Within DFT-r2SCAN, a (10-1) slab of Th4As3S (space group P2/c) is found to have a surface energy σ of 0.87 J m⁻².